SnZrGe (No. 63) / the Boltzmann equation for a metal (r2SCAN, scaled by Ziman's formula, with PBEsol's spin-orbit correction) / phonon-limited resistivity at 77 K by Ziman's formula in r2SCAN, with any correction for spin-orbit coupling 5.98 μΩ cm
Pd₁₂Sc₃Pa (No. 229), spin-orbit: if heavy / the Boltzmann equation for a metal (r2SCAN, scaled by Ziman's formula, with PBEsol's spin-orbit correction) / phonon-limited resistivity at 77 K by Ziman's formula in r2SCAN, with any correction for spin-orbit coupling 2.11 μΩ cm